Calculated properties

- Ca adatom on the Ca-terminated C15 Al₂Ca(111) surface, lowest-energy surface reconstruction found within the (1×1) cell: DFT (r2SCAN) (remark: not checked against measurements; uses lower magnetic states in which it wasn't relaxed; this form of the face wouldn't be stable in equilibrium) Vineyard attempt frequency 1.7 THz, magnitude of the saddle's imaginary frequency 0.7 THz
- wurtzite-phase Al₀.₆₇Sc₀.₃₃N(0001) layer between two platinum (111) contacts held at the same potential, 8 cation planes thick, ordered alloy with zigzag chains of the rarer cation, fcc Pt strained to fit the film, abrupt single-domain model, with Al in place of all the outermost cations at its top interface, polarized toward the top interface: r2SCAN+rVV10 (remark: not checked against measurements) shift of the top interface's electron barrier from the stoichiometric interface's -0.30 eV
- beta-silicon carbide, Si-site Mg (Mg_Si): DD-RSH-CAM emission width at 300 K (electron capture at charge 0) 0.37 eV
- amorphous SiO2 with 4.1 OH per nm², (cyclopentadienyl)trimethoxohafnium adsorbed on a full inhibitor layer of acetic acid (bound by AcOH + OH* → C2H3O2* + H2O; 3.4 per nm²), less one molecule per cell,, 1.45 nm² cell, gas at 10 Pa: transition-state theory on HSE06-D3(BJ)//r2SCAN+rVV10 (remark: not checked against measurements; one patch of a glass that a learned potential made; the slab has a lower form; with estimated vibrations) log10 of the equilibrium fractional coverage by the intact molecule, ignoring reactions (250 °C) -8.2
- the aqueous cleavage of the Ge-H bond of Ge(SiH3)2(OH)-H (a cluster model of SiGe) by water, 3 further explicit waters, in pure water, direct path with no adduct: LC-ωPBE-D3(BJ)/SMD//B3LYP-D4 (remark: this method missed its lab check; ωB97M-V's barriers for Ge and SiGe are far above those from measured etch rates) Gibbs energy barrier at 25 °C (largest rise from the reactants or any minimum reached first) 165.8 kJ/mol, log10 of the Eyring rate per bond in s⁻¹ (25 °C, in pure water) -16.3
- gas-phase reaction Al(CH3CH(CH2)CH3)Cl2 → Al(CH3CH(CH2)CH3)Cl + Cl: r2SCAN-D4//PBE0-D3(BJ) (remark: not checked against measurements) reaction enthalpy at 298 K 488.0 kJ/mol
- clean (100)-oriented TiN surface, reaction [C5H7O2]* + Ru(chd)(CO)3 → [C5H7O2]Ru(chd)(CO)2* + CO (Ru(chd)(CO)3 = tricarbonyl(1,3-cyclohexadiene)ruthenium) at a full inhibitor layer of acetylacetone (enol) (bound by Hacac → C5H7O2* + ½ H2; 3.4 per nm²), less one molecule per cell,, 1.78 nm² of surface per supercell: r2SCAN+rVV10 (remark: not checked against measurements; from a constrained structure, not a true saddle) transition-state energy (relative to the separated reactants) 1.99 eV
- the reaction Rh(acac)(cod)* → Rh(acac)* + cod* on Rh(211), acac: acetylacetonate, cod: 1,5-cyclooctadiene: r2SCAN+rVV10//rev-vdW-DF2 (remark: this method puts whole depositions too far uphill; the slab's lower magnetic state isn't used) reaction energy (each species adsorbed separately) -1.19 eV
- MoOCl₄ + SiH₂I₂ → MoOCl₃I + SiH₂ClI (gas-phase ligand exchange): ωB97X-D3(BJ) Mo-Cl distance (reacting bond in the first reactant) 2.27 Å, Mo-Cl Mayer bond order (reacting bond in the first reactant) 1.09, Hirshfeld charge on the Mo in the first reactant 0.82 e, Si-I distance (reacting bond in the second reactant) 2.41 Å, Si-I Mayer bond order (reacting bond in the second reactant) 1.18, Hirshfeld charge on the Si in the second reactant 0.24 e
- monoclinic HfO2 in P21/c, Mn on Hf's site, charge -1, spin 2, about C1 symmetry, nucleus: Hf with 7 O at 2.04 to 2.25 Å, 3.1 Å from the atom with the most spin: PBEsol on HSE06 geometries (remark: hardly checked against measurements for such a metal; the isotropic part lacks core polarization) isotropic ¹⁷⁷Hf hyperfine coupling a 5.74 MHz, axial ¹⁷⁷Hf hyperfine coupling b (A∥ = a + 2b) 0.34 MHz
- amorphous InGaZnO_x (In/Ga/Zn molar ratio 4/1/1), O atom (bonded to 2 In and 2 Ga at 1.90 to 2.27 Å), undefected host, quenched structure no. 4: DFT (r2SCAN) (remark: such values missed their lab check; a learned potential made the glass) quadrupole coupling C_Q of ¹⁷O 4.11 MHz, field-gradient asymmetry η 0.17
- amorphous In-Ga-Zn oxide (In:Ga:Zn = 1:1:4), Ga atom (bonded to 4 O; 3.70 Å from the defect) at an O vacancy (charge +2; the missing O was bonded to 1 In, 1 Ga and 2 Zn; nearest metals Zn at 1.7 Å, Zn at 2.1 Å, Ga at 2.3 Å, In at 2.7 Å and Zn at 3.1 Å): DFT (r2SCAN) (remark: not checked against measurements; a learned potential made the glass; without the cell's charged background, about 0.2 eV higher per unit of positive charge; with the core hole its sign may differ) initial-state Ga 1s binding-energy shift (relative to its element's mean in the defect-free film) -0.04 eV, initial-state Ga 1s binding-energy shift (relative to the same atom without the defect) 0.05 eV
- amorphous SiO_x network with stoichiometry x = 1.5 (represented by Si₄₄O₆₆), one H2 molecule, at the bottleneck of one simulation cell, within a ring of 8 Si and 6 O, centered 2.05 Å from the nearest atom of the unperturbed glass, shortest contact H···O 2.05 Å: transition-state theory on r2SCAN+rVV10 (remark: not checked against measurements; the glass is a bond-switching model; uncertain by an order of magnitude or more; a real film may be far more permeable) log10 of the permeability in mol/(m s Pa) (that cell's, dilute gas, 25 °C) -23.3, log10 of the permeability in mol/(m s Pa) (that cell's, dilute gas, 200 °C) -19.6, log10 of the permeability in mol/(m s Pa) (that cell's, dilute gas, 400 °C) -17.7, log10 of the permeability in mol/(m s Pa) (that cell's, dilute gas, 900 °C) -15.7
- Ni(CH₂CHCH₂)₂ + SiH₂Cl₂ → Ni(CH₂CHCH₂)Cl + SiH₂ClCH₂CHCH₂ (gas-phase ligand exchange): transition-state theory with Eckart tunneling on PBE0-D3(BJ)//ωB97X-D3(BJ) (remark: not checked against measurements) log10 of the rate constant in cm³ molecule⁻¹ s⁻¹ (100 °C, high-pressure limit) -25.2, log10 of the rate constant in cm³ molecule⁻¹ s⁻¹ (200 °C, high-pressure limit) -23.1, log10 of the rate constant in cm³ molecule⁻¹ s⁻¹ (300 °C, high-pressure limit) -21.7, log10 of the rate constant in cm³ molecule⁻¹ s⁻¹ (400 °C, high-pressure limit) -20.7
- O vacancy close to the Si(001)/Si₄O₅N₂ interface, 0.3 Å into the amorphous Si4O5N2 from interface 1, total charge 0, reaction: Si-Si + HF → Si-F + H-Si: RPBE + transition-state theory with a kT/h prefactor (remark: one path at one site in one model; not checked against measurements) log10 of the zero-point-corrected reverse rate per second (at 125 °C) -15.2, log10 of the zero-point-corrected reverse rate per second (at 400 °C) -3.5
- gaseous Al(N(CH3)2)2(hfac), hfac: hexafluoroacetylacetonate: PBE0-D3(BJ) Al-N distance (centre to ligand) 1.776 Å, Al-O distance (centre to ligand) 1.856 Å, intrinsic atomic orbital charge on the central Al 1.28 e, Bader charge on the central Al 2.51 e
- HfZrO4 in P-1, N on O's site, an ordered alloy, on the 2i site with 1 Hf + 2 Zr + 1 O neighbours at a mean 2.20 Å: hybrid DFT (HSE06) distance from the N atom to its nearest neighbour, O (charge +5) 1.24 Å, displacement of the N atom from the lattice site (charge +5) 2.17 Å, distance from the N atom to its nearest neighbour, O (charge +4) 1.35 Å, displacement of the N atom from the lattice site (charge +4) 2.13 Å, distance from the N atom to its nearest neighbour, O (charge +2) 1.39 Å, displacement of the N atom from the lattice site (charge +2) 0.93 Å
- H-terminated Si(001)-(2×1) with nonrebonded SB steps, reaction GeH2(g) + H* → GeH3* (insertion in a surface bond) at a surface Si atom at a step's edge, slab model with a 4.73 nm² lateral cell: r2SCAN+rVV10 Ge-Si distance at the transition state (a bond that the reaction forms) 2.39 Å, Ge-H distance at the transition state (a bond that the reaction forms) 1.70 Å, Si-H distance at the transition state (a bond that the reaction breaks) 1.89 Å, lower bound on the transition state's imaginary frequency 385 cm-1
- cubic IrAl in #221, unsupported (110) film with a thickness of 1.06 nm, made, 5 atomic layers thick, top surface covered by an ordered hydrogen overlayer at 7.9 atoms nm⁻²: PBEsol on rescaled r2SCAN geometries density of states at the Fermi level (per atom of the conductor) 0.244 states/(eV atom)
- the aqueous cleavage of the Si-O bond of Si(OSiH3)F2-OSiH3 (a cluster model of SiO2) by water, 3 further explicit waters, in pure water, associative path: PBE0-D3(BJ)/SMD//B3LYP-D4 (remark: this method missed its lab check) Gibbs energy of the fourth transition state relative to the separated reactants (Si-O breaks, 25 °C) 48.3 kJ/mol, Gibbs energy of the product complex relative to the separated reactants (25 °C) 23.1 kJ/mol
- an isolated pair of neutral P and Cu atoms, lowest electronic state found, classical scattering by the repulsive part of the potential, by centre-of-mass energy: scalar-relativistic ωB97M-V (remark: not checked against measurements) momentum-transfer cross section (at 100 eV) 2.90 Å², momentum-transfer cross section (at 300 eV) 1.76 Å², momentum-transfer cross section (at 1000 eV) 0.911 Å², momentum-transfer cross section (at 3000 eV) 0.426 Å²
- F-terminated Si₀.₅Ge₀.₅(100)-(2×1) with one F per dimer atom, etch step F2(g) → F (on a further Si) + F (on the site's own Si and its neighbour Ge), with the surface's Si-Ge parted (the first reaction of F2 near the Si-Si back bond of (*Ge)(*GeF)(*Si)SiF), at a site with one Si that starts bonded to F at 1.59, Si at 2.35, Ge at 2.39 and Ge at 2.47 Å, 1.22 nm² cell: r2SCAN+rVV10 (remark: one random arrangement of the alloy; the saddle may be that of another motion) F-F distance at the transition state (a bond that the reaction breaks) 1.40 Å
- gas-phase ion-pair formation e⁻ + IrCp(CO)(N2) → Ir(CO)(N2)⁺ + Cp⁻ + e⁻: ωB97M-V//ωB97X-D3(BJ) (remark: not checked against measurements; far from the other functionals) thermochemical threshold energy at 0 K 9.73 eV
- reaction Ru(CH2CHCH2)2(cod)* → Ru(CH2CHCH2)(CH2CCH2)(cod)* + H* on Ru(0001), cod: 1,5-cyclooctadiene: harmonic transition-state theory on optB88-vdW//rev-vdW-DF2 (remark: the same calculation in rev-vdW-DF2 missed its lab check on barriers; it probably has a faster way to split) log10 of the forward rate constant in s⁻¹ (200 °C) 10.1, log10 of the forward rate constant in s⁻¹ (300 °C) 10.6, log10 of the forward rate constant in s⁻¹ (400 °C) 11.0, log10 of the reaction probability per collision from the gas (300 °C) 0.0
- product complex for the gas-phase ligand-exchange reaction ZrF₄ + Si₂H₆ → ZrHF₃ + SiH₃SiH₂F, multiplicity: singlet: r2SCAN-D4//ωB97X-D3(BJ) (remark: not checked against measurements) enthalpy at 298 K relative to the separated reactants 67.4 kJ/mol
- reaction Ir(hfac)* → Ir(CF3C(O)CC(CF3)O)* + H* on Ir(211), hfac: hexafluoroacetylacetonate: rev-vdW-DF2 (remark: this method missed its lab check) activation barrier from the adsorbed reactant 0.64 eV
- H-passivated GaN(0001), neutral O atom on N's site, H coverage of 3/4 monolayer, surface supercell of 1.05 nm²: HSE06-D3(BJ)//r2SCAN+rVV10 (remark: r2SCAN+rVV10 missed its lab check; the polar slab has an unscreened field; the reference has a trapped carrier, so it depends on that one's depth) segregation energy from the sixth atomic layer to the second atomic layer (negative if favourable) -1.16 eV, segregation energy from the sixth atomic layer to the fourth atomic layer (negative if favourable) -0.45 eV
- gas-phase reaction Ru(C2H5)Cp(CO)2 + Si(OH)(NH2)3 → Ru(OSi(NH2)3)Cp(CO)2 + C2H6, second reactant: a molecular model of a silanol on nitride; surface modeled: silicon nitride: ωB97M-V//ωB97X-D3(BJ) (remark: not checked against measurements) activation enthalpy at 298 K (from separated reactants, singlet path) 200.8 kJ/mol
- Ni(CH₂CHCH₂)₂* + H* -> Ni(CH₂CHCH₂)* + CH₃CHCH₂* on Ni (111): RPBE//rev-vdW-DF2 (remark: this method puts whole depositions too far uphill) reaction energy (each species adsorbed separately) -0.59 eV
- CH₃N(ads) → CH₂N(ads) + H(ads) on Ni-terminated δ-Ni₂Si(100) (axes b < a < c): harmonic transition-state theory on r2SCAN+rVV10//rev-vdW-DF2 (remark: the same calculation in rev-vdW-DF2 missed its lab check on barriers) log10 of the forward rate constant in s⁻¹ (200 °C) 6.8, log10 of the forward rate constant in s⁻¹ (300 °C) 7.8, log10 of the forward rate constant in s⁻¹ (400 °C) 8.5, log10 of the backward rate constant in s⁻¹ (300 °C, per site at unit coverages) 8.8
- AlN in P63mc, Cd on Al's site at the I1 stacking fault on (0001), charge -1: HSE06 on r2SCAN geometries (remark: not checked against measurements) segregation energy (on the site nearest the fault plane, negative if bound, from the side of the polar fault on which the guest's energy is lower) 0.098 eV, segregation energy (on the lowest site near the fault, negative if bound, from the side of the polar fault on which the guest's energy is lower) -0.062 eV
- the reaction CH2OH* → HCHO* + H* on Co(0001): harmonic transition-state theory on r2SCAN+rVV10//rev-vdW-DF2 (remark: the same calculation in rev-vdW-DF2 missed its lab check on barriers) log10 of the forward rate constant in s⁻¹ (200 °C) 6.4, log10 of the forward rate constant in s⁻¹ (300 °C) 7.6, log10 of the forward rate constant in s⁻¹ (400 °C) 8.4, log10 of the backward rate constant in s⁻¹ (300 °C, per site at unit coverages) 2.2